Computed values

Formula	Case	Method	Remark	log10 of the site-normalized net reaction rate in s⁻¹ at 150 °C, with competing channels neglected	log10 of the site-normalized net reaction rate in s⁻¹ at 250 °C, with competing channels neglected	log10 of the site-normalized net reaction rate in s⁻¹ at 350 °C, with competing channels neglected
amorphous SiO2 with 4.1 OH per nm²	reaction [C4H12NSi]* + Ru(PhEt)(Et-chd) → [C4H12NSi]Ru(PhEt)* + Et-chd (Ru(PhEt)(Et-chd) = (1-ethyl-1,4-cyclohexadiene)(ethylbenzene)ruthenium) at a full inhibitor layer of bis(dimethylamino)dimethylsilane (bound by SiMe2(NMe2)2 + H* → SiC4H12N* + C2H7N; 2.1 per nm²), less one molecule per cell,, 1.45 nm² cell, gas at 10 Pa	transition-state theory on HSE06-D3(BJ)//r²SCAN+rVV10	not checked against measurements; a spectator ligand has slipped on or left its metal; from a constrained structure, not a true saddle; one patch of a glass that a learned potential made; the reference layer relaxed to a lower form; the slab has a lower form; the true top may be higher; with estimated vibrations	-34.4	-28.3	-24.1